formula & space group & theory & mean net atomic charge of Ag from Bader analysis [e] & mean net atomic charge of Ba from Bader analysis [e] & mean net atomic charge of Ir from Bader analysis [e] & mean net atomic charge of Br from Bader analysis [e] \\
\hline
BaAg$_2$IrBr$_8$ & P$\bar{1}$ & r²SCAN+rVV10 & 0.53 & 1.57 & 0.74 & -0.42 \\